intermetallic Ti₂ReNi₂Ga (P-3m1, trigonal) / r2SCAN / calculated density 9.69 g/cm^3 / energy relative to competing phases 19 meV per atom / atomization energy per atom 5.35 eV per atom / DOS at the Fermi level 0.39 per eV per atom
LiGaSe2 (P-4m2) / HSE06 / calculated band-gap energy 2.38 eV; vs experimental value: LiGaSe2 (Pna21): band gap 3.57 eV
HfGa2-type Al₂Ti, (116) facet / r2SCAN / E_surf 1.63 J m⁻²
ordered NiGe₀.₅Si₀.₅ (P2₁/m, monoclinic), slab: large / r2SCAN (remark: −1.04 eV on another face) / r²SCAN adsorption energy of Cl -1.55 eV
copper(I) vanadate (I-42m, tetragonal) / PBE0 / V/N 11.8 Å³ per atom
Ti4Nb2S9 (P-3m1) / r²SCAN+rVV10 (remark: the magnetic order is undecided) / site magnetic moment (max.) 0.47 μ_B / magnetization 0.04 T / absolute DOS spin polarization at E_F 43 % / energy of the lowest non-ferromagnetic order relative to the ferromagnetic state -1 meV per magnetic atom
Cu₉O₁₀ (copper oxide) (P-1, triclinic) / r²SCAN+U+rVV10 / bulk elastic modulus 103 GPa
Cs4NiPtAs4 (C2/m) / r2SCAN / bulk elastic modulus 20 GPa
Nb₂Hf₂C₃As (P6₃/mmc, hexagonal), rich: C / PBEsol / surface energy of the easiest face's energetically favored termination at the upper limit of the C chemical potential 1.09 J m⁻² / Φ (lowest-energy face, lowest-energy termination, C-rich limit) 5.34 eV
Si (P2/m) / HSE06 / calculated minimum direct energy gap 1.04 eV; vs experimental value: Si (phase not stated): smallest direct gap 3.4 eV (4.2 K, at the Γ point)
titanium(IV) carbonate (P-3, trigonal) / r2SCAN / net magnetic moment μ 0.00 μ_B/atom
Sr₆Mn₂Fe₂O₁₃ (strontium manganese iron oxide) (Pc, monoclinic) / r²SCAN+U / V/N 13.2 Å³ per atom
AgV₂F₇ (silver vanadium fluoride) (P-1, triclinic) / r2SCAN / shear modulus 27 GPa / Young modulus 70 GPa
Lu₂SnS₄ (lutetium tin sulfide) (Pnma, orthorhombic) / r²SCAN+rVV10 / V/N 24.2 Å³ per atom
TaV3SiTe4 (Ama2), (011) surface, slab: large / RPBE / hydrogen adsorption energy calculated with the RPBE functional 0.75 eV
PdSn2 (Cmce), (110) surface / the study of adsorption in HSE06+D4 (starting from r²SCAN's structures) / H adsorption energy (HSE06+D4) 0.21 eV / ΔE_ads(CO) at the HSE06-D4 level -0.86 eV / hydrogen adsorption energy minus CO adsorption energy from HSE06 with the D4 dispersion correction 1.07 eV
Sn₄ZnPt₅Pd₄Lu₅ (I-4, tetragonal), He in an interstitial position (Heᵢ) / r2SCAN / Δμ_tot of the cell upon incorporation of a single He atom 0.00 μ_B
LiZn2Be2AlS6 (Pna21) / r2SCAN / net magnetic moment μ 0.00 μ_B/atom
intermetallic SrCa₃Ni₁₃ (R3m, rhombohedral) / r2SCAN / bulk elastic modulus 109 GPa
PtAlSi (platinum aluminum silicide) (F-43m, cubic) / r2SCAN / calculated density 8.53 g/cm^3 / energy relative to competing phases -31 meV per atom / atomization energy per atom 5.44 eV per atom / DOS at the Fermi level 0.30 per eV per atom
CuGeO3 (P-62m) / r²SCAN+U+rVV10 / calculated density 4.41 g/cm^3 / energy relative to competing phases 85 meV per atom; vs experimental value: CuGeO3 (Pmma): density 5.1 g/cm³ (300 K)
pyrochlore mercury pyroantimonate / r2SCAN / bulk elastic modulus 177 GPa
intermetallic Sc₄Pt₁₂Be (Im-3m, cubic) / r2SCAN / calculated density 15.95 g/cm^3 / energy relative to competing phases 3 meV per atom / atomization energy per atom 6.27 eV per atom / DOS at the Fermi level 0.47 per eV per atom
PrBi₈Fe₇B₁₆O₄₈ (R-3, rhombohedral) / r²SCAN+U / mean sound velocity (Debye average) 3.51 km s⁻¹ / longitudinal sound velocity along the fastest direction 7.08 km s⁻¹ / minimum acoustic velocity v_min over all propagation directions 2.63 km s⁻¹ / polycrystalline acoustic impedance 36.4 MRayl / minimum lattice thermal conductivity at 300 K (Cahill model) 1.18 W/m·K
intermetallic TiAgAl (P2/m, monoclinic) / r2SCAN / V/N 16.5 Å³ per atom
ZnAl₂SnP₄ (zinc aluminum tin phosphide) (I-4, tetragonal) / r2SCAN / heat of formation -0.51 eV per atom
Ca₂NiSi₃ (calcium nickel silicide) (Fmmm, orthorhombic) / PBEsol / net magnetic moment μ 0.00 μ_B/atom
intermetallic Rh₂PtIn₃ (Immm, orthorhombic) / r2SCAN / calculated density 12.25 g/cm^3 / energy relative to competing phases 49 meV per atom / atomization energy per atom 4.46 eV per atom / DOS at the Fermi level 0.28 per eV per atom
Rb₂CaO₂ (rubidium calcium oxide) (Pbcn, orthorhombic) / the study of doping limits (r²SCAN, against HSE06's band edges) / E_C − E_F at the n-type doping limit 0.68 eV
Ni₂SiP (Pnma, orthorhombic), spin polarization neglected / r2SCAN / heat of formation -0.41 eV per atom
AuHf2Ti9O24 (P2) / HSE06 / V/N 10.6 Å³ per atom
AlTi4Ge2AsO16 (Pmma), (001) surface / HSE06, as a correction to r²SCAN / ionisation energy calculated with HSE06 8.78 eV / HSE06 electron affinity 5.98 eV